crystal, space group, system, functional, atomic volume [Å³/atom]
SnSiO4, Cmmm, +2.4% biaxial strain in the (010) plane, MACE-MPA-0 (machine-learned potential), 10.7
Ge3Si13, Cm, -2% uniaxial strain along [100], Tersoff (force field), 20.2
AuSn2Sb2, Aea2, -, PBEsol, 25.4
CdHg4S5, R3m, -, PET-MAD-S 1.6 (machine-learned potential), 26.0